compound  symmetry  system  functional  remark  surface energy per unit area [J/m²]  measured
BaSi2 (barium disilicide)  P6/mmm, no. 191  (11-20) surface, d_slab = 6.1 Å  PET-OMAD-S (machine-learned potential)  -  0.52  -
tetragonal BaFe2As2  I4/mmm  (101) surface, 11.2 Å film  MACE-MPA-0 (machine-learned potential)  -  0.96  -
rutile VO2  P42/mnm  (001) surface, 5.4 Å film  PET-MAD-S 1.6 (machine-learned potential)  -  1.22  -
rutile GeO2  P42/mnm  (001) surface, 4.4 Å film  DFT (PBEsol)  doubtful: it includes the strain energy of another functional's geometry  2.57  -
(100) TiNbSi2 surface  Immm, no. 71  d_slab = 3.6 Å  PW91  doubtful: it includes the strain energy of another functional's geometry  1.92  -
(11-20) Na3I2Br surface  P-6m2, no. 187  d_slab = 4.3 Å  r²SCAN+D4  doubtful: it includes the strain energy of another functional's geometry  0.19  -
(11-20) LaBiS3 surface  P3m1, no. 156  d_slab = 6.9 Å  DFT (PBE)  -  0.23  -
(110) β-PtAl surface  -  d_slab = 10.9 Å  optB88-vdW  doubtful: it includes the strain energy of another functional's geometry  1.10  -
(11-20) BeZn2S2Se surface  P3m1, no. 156  d_slab = 7.5 Å  WC  doubtful: it includes the strain energy of another functional's geometry  0.53  -
DyMn2Si2  I4/mmm  (100) surface, 3.9 Å film  MACE-MPA-0 (machine-learned potential)  -  1.87  -
B2 TiZn  Pm-3m  (110) surface, 8.8 Å film  DFT (PBE)  doubtful: it includes the strain energy of another functional's geometry  1.82  -
Al3As2Bi  I-4m2  (100) surface, 8.3 Å film  RPBE  doubtful: it includes the strain energy of another functional's geometry  0.45  -
(110) rutile-type silica surface  -  d_slab = 8.9 Å  PBE+D3(BJ)  -  1.75  SiO2 (amorphous): mean surface energy 0.259 J/m² (296 K, surface enthalpy, dried precipitated silica gel, heat of solution calorimetry)
(110) L10 PdPt surface  -  d_slab = 9.7 Å  MACE-MPA-0 (machine-learned potential)  -  1.92  -
(11-20) ordered Ga0.75Al0.25N surface  P3m1, no. 156  d_slab = 8.0 Å  DFT (PBEsol)  doubtful: it includes the strain energy of another functional's geometry  1.96  -
(11-20) NaHFCl surface  R3m, no. 160  d_slab = 4.1 Å  DFT (PBE)  -  0.08  -